GaMg$_{3}$ [#187] was studied in MACE-MPA-0 (machine-learned potential), where its average volume per atom equals 21.3 Å³/atom.

Within r²SCAN+SOC, Ag$_{5}$Pd [#65] is found to have an average volume per atom of 16.8 Å³/atom.

Within PET-OMat-S (machine-learned potential), Au$_{6}$RuHf$_{2}$ [#12] is found to have an average volume per atom of 17.9 Å³/atom.

InGaSbAs [#1] was studied in SevenNet-l3i5 (machine-learned potential), where its average volume per atom equals 29.7 Å³/atom.

Sb$_{4}$S$_{3}$Te$_{3}$ [#8] was studied in rev-vdW-DF2, where its average volume per atom equals 28.3 Å³/atom.

InSc$_{4}$GeC$_{2}$ [#187] was studied in GGA-PBEsol, where its average volume per atom equals 17.1 Å³/atom.

Within PET-OMat-S (machine-learned potential), Pb$_{6}$Te$_{3}$Se$_{2}$S [#25] is found to have an average volume per atom of 32.4 Å³/atom.

In$_{2}$Se [#194] was studied in PET-OMat-S (machine-learned potential), where its average volume per atom equals 30.2 Å³/atom.